DFT results

Crystal  Space group  System  Method  Remark  Result
splitting of adsorbed H2 into 2 adsorbed hydrogen atoms on the ruthenium (0001) surface bearing 2.5 acetylacetonate groups per square nanometer  -  1.59 nm² cell, acac: acetylacetonate  rev-vdW-DF2  not checked against measurements  surface reaction energy ΔE, each adsorbate in its own cell -0.78 eV
β-Si3N4 (0001) surface with NH2 and NH densities of 6.0 and 6.0 nm⁻², respectively  -  reaction N-Hf(NEtMe)3* + NH3 + NH3 → N-Hf(NH2)(NEtMe)2* + HNEtMe + NH3 (co-reactant's ligand exchange; following N-H* + Hf(NEtMe)4 → N-Hf(NEtMe)3* + HNEtMe; the grafted Hf is bonded to one NH and one NH2 of the surface), surface supercell of 1.50 nm²  HSE06-D3(BJ)//r2SCAN+rVV10  not checked against measurements  E_coads of both molecules before reaction, negative = bound -0.89 eV; ΔE_rxn from the separated reactants to the separated products 0.23 eV; reaction energy ΔE, separated reactants → separated products, at the most favorable site found -0.13 eV; product-complex energy relative to the separated reactants (products adsorbed, not yet desorbed) -0.46 eV; E_des (both gaseous products together) 0.69 eV
neutral Sc atom interacting with a neutral Sr atom in vacuum  -  for the lowest-energy unrestricted determinant found  scalar-relativistic r2SCAN  -  expectation value of S² at a separation of 1.2 Å 3.76; expectation value of S² at a separation of 1.3 Å 3.76; expectation value of S² at a separation of 1.4 Å 3.76; expectation value of S² at a separation of 1.5 Å 3.76; expectation value of S² at a separation of 1.6 Å 3.76; expectation value of S² at a separation of 1.8 Å 3.77
otherwise H-terminated Si(001)-(2×1)  -  reaction BCl3(g) → BCl2* + Cl* (dissociative adsorption; BCl2 goes to the Ge atom and Cl to the Si atom) at neighbouring atoms of two dimers in one row (bare Si and bare Ge), surface supercell of 2.36 nm²  rev-vdW-DF2//r2SCAN+rVV10  not checked against measurements  reaction energy relative to the separated reactants -2.22 eV
OH-terminated amorphous SiO2 (4.1 OH nm⁻²)  -  tetrakis(tert-butoxo)hafnium adsorbed on a full inhibitor layer of bis(dimethylamino)dimethylsilane (bound by SiMe2(NMe2)2 + H* → SiC4H12N* + C2H7N; 2.1 per nm²), less one molecule per cell,, supercell area 1.45 nm², p_gas = 10 Pa  transition-state theory on ωB97M-V//r2SCAN+rVV10  not checked against measurements; crowded by its periodic images; one patch of a glass that a learned potential made; the reference layer relaxed to a lower form; the slab has a lower form; with estimated vibrations  log10 θeq of the intact molecule at 250 °C, neglecting reactions -5.9
α-Al2O3  -  Cu interstitial, charge +2, spin 1/2, about Ci symmetry, nucleus: Al with 6 O at 1.81 to 2.07 Å, 2.83 Å from the atom with the most spin, mean of 2 alike  r2SCAN on HSE06 geometries  -  ²⁷Al quadrupolar coupling constant -2.40 MHz; site spin magnetisation (Voronoi-cell integration) -0.001 electrons
Si  -  substitutional Nb  DD-RSH-CAM  -  highest stable charge state 1 e; minimum stable charge q_min -1 e
hydroxylated ZrO2(-111) in the monoclinic phase, with 4.5 bridging OH/nm²  -  reaction O-H* + Ru(EtCp)2 → O-Ru(EtCp)* + EtCpH (Ru(EtCp)2 = bis(ethylcyclopentadienyl)ruthenium) at a full inhibitor layer of butylphosphonic acid (bound by BuPO3H2 + OH* → PC4H10O3* + H2O; 4.5 per nm²), less one molecule per cell,, supercell area of 1.33 nm²  r2SCAN+rVV10  not checked against measurements; from a constrained structure, not a true saddle; the reference layer relaxed to a lower form  TS energy relative to separated reactants 4.42 eV; ETS − EIS, with the adsorbed state as initial state (IS) 5.39 eV; shift of the transition-state energy by the inhibitor, inhibited less uninhibited surface, each at its best site 3.64 eV
neutral Mo atom interacting with a neutral Ba atom in vacuum  -  sign convention: + for a positive Ba end, state: lowest found  scalar-relativistic r2SCAN  -  net electric dipole at a pair distance of 0.35 Å -4.41 D; net electric dipole at a pair distance of 0.4 Å -4.07 D; net electric dipole at a pair distance of 0.45 Å -3.55 D; net electric dipole at a pair distance of 0.5 Å -3.43 D; net electric dipole at a pair distance of 0.6 Å 1.61 D; net electric dipole at a pair distance of 0.7 Å -0.71 D
Al7InN8  Cm, no. 8  Sb substitutional on Al, ordered compound, not a random alloy, Wyckoff site 2a, 4 × N at d_avg = 1.91 Å  HSE06  the host's gap may be too narrow  (0/-) acceptor level above the valence band 4.43 eV; (0/-) acceptor level below the conduction band 0.12 eV
GaN  -  Ti substitutional on Ga, net charge +1 e  r²SCAN  -  Ti displacement from the ideal lattice site 0.02 Å
reaction MoH2(cyclo[CCHCHCHCH])(Cp)* → MoH2(Cp)* + cyclo[CCHCHCHCH]* on Mo(110)  -  -  rev-vdW-DF2  -  transition-state Mo–C bond length for the bond being broken 3.09 Å; absolute value of the transition-state imaginary frequency, frozen slab 92 cm⁻¹; total net Bader charge of the adsorbed species in the TS geometry -1.37 e; ZPE correction to Ea,fwd -0.04 eV
WSi2  -  crystal surface cut parallel to the (1 1 -1) plane, C11b structure, unreconstructed, vicinal to (110), second lowest-energy edge termination in PBEsol at midway chemical potentials, whose least coordinated atom is Si with 5 neighbours, stoichiometric  RPBE on rescaled PBEsol geometries  not checked against measurements  work function 4.42 eV
S in-diffusion at Ni/Si-terminated NiSi(111)  -  axes b < a < c, 1.3 S atoms/nm², from its most stable site on the surface to that up to 2.15 Å deep  r2SCAN+rVV10 + harmonic transition-state theory on rescaled rev-vdW-DF2 geometries and vibrations  not checked against measurements; rough, as the saddle is mainly a motion of other atoms; the saddle leads to a state with a displaced host atom  decadic logarithm of the 200 °C rate coefficient in s⁻¹ -37.3; decadic logarithm of the 300 °C rate coefficient in s⁻¹ -28.6; decadic logarithm of the 400 °C rate coefficient in s⁻¹ -22.5
SrCeO3 perovskite  -  space group Pnma, zero stress, pseudocubic axes with a ≤ b ≤ c  LDA  this method missed its lab check  unit-cell dimension a 4.232 Å; length of lattice vector b 4.245 Å; c lattice parameter 4.245 Å; volume per formula unit 76.24 Å3
aqueous conversion of [BiF(H2O)7]²⁺ (dodecahedral, singlet) to [BiF(H2O)5]²⁺ (pentagonal pyramidal, singlet)  -  H₂O(l) used to balance the equation  r2SCAN-D4/SMD//B3LYP-D4 with no outer waters  not checked against measurements  standard Gibbs energy difference (products − reactants) at 25 °C 12.0 kJ/mol
cluster of 3 Sn atoms on Cu(100)  -  lowest-lying isomer found, unreacted with the support  RPBE  the same calculation in r2SCAN+rVV10 missed its lab check  Eb/n relative to isolated adatoms (positive = attractive) 0.12 eV; ΔE for detaching one adatom to infinite separation on the surface 0.22 eV; per-atom atomisation energy of the adsorbed cluster into gas-phase atoms, leaving the clean slab 3.28 eV
SiO2 on pseudomorphic Si0.75Ge0.25(001) with the in-plane lattice constant of Si  -  Si dangling bond (backed by two Si and one Ge, a centre of the Pb family) near the interface, 0.9 Å into the Si0.75Ge0.25 from interface 1, total charge 0, reaction: Si-H + H′2 → Si-H′ + HH′  r2SCAN + harmonic transition-state theory  one path at one site in one model; only H's modes are counted; no tunnelling; the same calculation in HSE06 missed its lab check  kH/kD for the forward reaction at 125 °C 2.5; kH/kD for the forward reaction at 400 °C 2.2; H/D KIE for the reverse step at 125 °C 2.6; H/D KIE for the reverse step at 400 °C 2.2
amorphous In-Ga-Zn-O (In:Ga:Zn = 3:1:1)  -  In atom (bonded to 5 O; 3.74 Å from the defect) at interstitial H (charge -1; as H on metal; nearest metals Zn at 1.6 Å, Zn at 1.7 Å, In at 2.6 Å, In at 2.7 Å and In at 3.5 Å)  LAK on r2SCAN geometries  such values missed their lab check, which had only other elements; a learned potential made the glass; usually not the lowest form at this charge; includes a lasting rearrangement of the glass  nuclear quadrupole interaction constant C_Q(¹¹⁵In) -271 MHz
single V atom on freestanding 1T-SnS2 monolayer with two S vacancies at nearest sites on opposite faces  -  -  HSE06+rVV10 on r2SCAN+rVV10 geometries  the same calculation in r2SCAN+rVV10 missed its lab check; may not be converged  ETS − E_free atom for penetration through the sheet -3.43 eV; saddle-point energy for permeation through the sheet, relative to an adatom on the pristine sheet 0.61 eV
acid dissociation [Y(HO2)2(H2O)5]⁺(aq) ⇌ [Y(HO2)2(OH)(H2O)3](aq) + H2O + H⁺(aq)  -  ligand, in any protonation state: peroxide  ωB97M-V/C-PCM//B3LYP-D4 with no outer waters and a literature proton hydration energy  the same calculation in ωB97M-V/SMD missed its lab check  pK_a at 25 °C 8.6
atomic F adsorbed on W(110)  -  -  rev-vdW-DF2  this method missed its lab check  adsorbate binding energy (negative = attractive) -5.08 eV; formation energy ΔEf with respect to gaseous HF and H2 -1.19 eV
InP  F-43m, no. 216  ordered alloy with Ga substituting for 1 of 4 In atoms, P-43m In3GaP4 cell, zero net charge, [111] tensile loading, transverse and shear stresses relaxed  r²SCAN  -  lateral strain ε_lat normal to the plane containing the load axis and [1-10] at 13.2% longitudinal tensile strain -1.8 %; lateral strain ε_lat normal to the plane containing the load axis and [1-10] at 14.1% longitudinal tensile strain -1.8 %; lateral strain ε_lat normal to the plane containing the load axis and [1-10] at 14.6% longitudinal tensile strain -1.9 %; lateral strain ε_lat normal to the plane containing the load axis and [1-10] at 14.8% longitudinal tensile strain -1.9 %; lateral strain ε_lat normal to the plane containing the load axis and [1-10] at 15% longitudinal tensile strain -1.9 %
AlN  -  Sr substitutional on Al, net charge -1 e  r²SCAN  -  N Bader charge averaged over 3 atoms located 2.3 Å from the center of the defect -2.31 e; q_Bader(N) for one atom 2.4 Å from the defect center -2.33 e; q_Bader(N) for one atom 3.0 Å from the defect center -2.40 e; q_Bader(Al) for one atom 3.1 Å from the defect center 2.39 e; Al Bader charge averaged over 11 atoms located 3.2 Å from the center of the defect 2.39 e